{"formula": "LaCr6S8", "sg": "R-3", "case": "(11-20) facet, outermost layer S, subsurface CrS", "xc": "r2SCAN", "work function [eV]": 5.06}
{"formula": "Hf4NbC5", "sg": "R-3m", "case": "(10-11) facet, outermost layer a half layer of C, subsurface Hf, C, Hf, C and Nb", "xc": "r2SCAN", "work function [eV]": 3.95}